Calculated properties

[PBEsol on HSE06 geometries] HfO2 (space group Pca21), C on O's site next to Zr on Hf's site, charge -1, spin 1/2, on the O site with 4 Hf at a mean 2.18 Å, about C1 symmetry, nucleus: Zr with 6 O at 2.05 to 2.29 Å and 1 C at 2.19 Å, part of the defect, 2.19 Å from the atom with the most spin (remark: this charge is never the stable one; the electron may be partly the host's own; the isotropic part lacks core polarization): b(⁹¹Zr) (axial hf coupling, A∥ = a + 2b) = -8.31 MHz
[r2SCAN] amorphous In-Ga-Zn-O (In:Ga:Zn = 3:2:1), Ga atom (bonded to 4 O; 3.49 Å from the defect) at interstitial H (charge -1; as H on metal; nearest metals Ga at 1.6 Å, Ga at 2.9 Å, In at 3.0 Å, Zn at 3.5 Å and Ga at 3.5 Å) (remark: such values missed their lab check; a learned potential made the glass; usually not the lowest form at this charge): C_Q(⁷¹Ga) = 18.1 MHz, electric field gradient asymmetry parameter = 0.24
[RPBE//rev-vdW-DF2] dissociation step *SiBr₂(CH₃)₂ → *SiBr₂CH₃ + *CH₃ on the (110) facet of W (remark: the path may rise further; only an estimate, as no saddle converged; further bonds break past the saddle; the reactant is unbound in this method, so this means little): ETS − EIS, with the adsorbed reactant as initial state = 0.73 eV
[PBEsol ΔSCF on r2SCAN geometries] 4H-SiC, Pt interstitial defect (Ptᵢ), 4H polytype, charge -2, atom: C with 3 Si at 1.80 to 1.86 Å and 1 Pt at 2.04 Å, 2.0 Å from the defect (remark: such values missed their lab check; less sure, as charge may have moved towards the hole): C 1s core-level shift relative to the same site in the perfect crystal = -1.41 eV, C 1s core-level shift with respect to the site-averaged pristine bulk value = -1.44 eV
[r2SCAN+rVV10] pristine Ru(0001), Cl atom (in Cl3Si; bonded to Si, and to Ru of the surface; one of 2 alike) of the adsorbed product of the step SiCl4 → SiCl3* + Cl*, at a coverage of 0.99/nm² (remark: the product may have lower forms): Cl-Si bond distance = 2.18 Å, d(Cl–Ru_surf) = 2.51 Å, z coordinate relative to the highest non-hydrogen atom of the slab without adsorbate = 2.5 Å
[PBEsol on r2SCAN+rVV10 geometries] rutile-type TiO₂ with 2 Y and 1 W substituted on the Ti sublattice per 16-formula-unit cell, space group P1, lowest-energy configuration sampled, fully relaxed at zero pressure, a ≤ b in the parent rutile frame (remark: this method missed its lab check; the rutile cell can't hold a distortion that may lower it): ε∞,aa = 6.69, high-frequency relative permittivity ε∞ in the b direction = 6.67, optical dielectric constant along the c axis = 7.46
[r2SCAN] cubic Ir (space group No. 225), cleavage fracture on a (111) plane decorated with Al_Ir substitutional defects, 3.91 Al atoms/nm² (1 per 4 primitive surface cells), charge-neutral supercell, cleaved between atomic layers 2.22 Å apart: normal traction Tn at rigid opening δ = 0.25 Å = 35.6 GPa, normal traction Tn at rigid opening δ = 0.45 Å = 41.4 GPa, normal traction Tn at rigid opening δ = 0.65 Å = 38.4 GPa, normal traction Tn at rigid opening δ = 0.9 Å = 30.4 GPa, normal traction Tn at rigid opening δ = 1.4 Å = 15.5 GPa, normal traction Tn at rigid opening δ = 2.2 Å = 4.48 GPa
[r2SCAN] In₂O₃ with an amorphous structure, O atom (bonded to 3 In; 3.84 Å from the defect) at an O vacancy (charge 0; the missing O was bonded to 4 In; nearest metals In at 1.7 Å, In at 2.0 Å, In at 2.3 Å, In at 2.7 Å and In at 3.4 Å) (remark: such values missed their lab check; a learned potential made the glass): ¹⁷O quadrupole coupling constant (C_Q) = 5.30 MHz, electric field gradient asymmetry parameter = 0.29
[r2SCAN ΔSCF on r2SCAN+rVV10 geometries] bare TiN(100), surface Ti atom (bonded to H and 5 N, and to B of the adsorbate; 0.1 Å below the adsorbate-free surface's top heavy atom; one of 2 alike) beside intact adsorbed BH3, coverage 0.86 per nm² (remark: its lab check passed, but had no case like this): titanium 2p3/2 core-electron binding energy shift (ΔCEBE) from the same level in the substrate = 0.10 eV, Ti 2p3/2 XPS shift due to initial-state effects, measured from the substrate's own peak = 0.18 eV, Ti 2p3/2 core-level shift from the substrate line (final-state part only) = -0.08 eV
[DD-r2SCAN] Si, defect pair of a Bi substitutional and a F interstitial defect (Bi_Si–Fᵢ), minimum-energy configuration at every charge state: minimum principal component of the elastic dipole tensor for q = 0 (positive = expansive) = 14.2 eV, middle principal value of the elastic dipole tensor Pij at q = 0 (positive = expands the crystal) = 14.2 eV, largest eigenvalue of the defect force-dipole tensor at charge 0 (positive when the defect expands the lattice) = 14.5 eV
[r2SCAN] Si_C near the nitrided SiO₂/4H-SiC(11-20) heterointerface, 5.3 Å past interface 2 into 4H-SiC, position bonded to 4 silicon atoms (remark: one site in one model; the same calculation in HSE06 missed its lab check): +1/0 trap level above the valence band edge of 4H-SiC = 0.01 eV
[HSE06] zinc-blende GaP (space group F-43m), vacancy of Ga next to interstitial H, charge 0, spin 1, about C3v symmetry, nucleus: Ga with 4 P at 2.36 to 2.38 Å, 2.36 Å from the atom with the most spin, mean of 6 alike (remark: rough, as it's sensitive to the k-mesh; the isotropic part lacks core polarization): A_iso(⁶⁹Ga) = -13.9 MHz, axial hyperfine coupling constant b of ⁶⁹Ga (with A∥ = a + 2b) = 3.14 MHz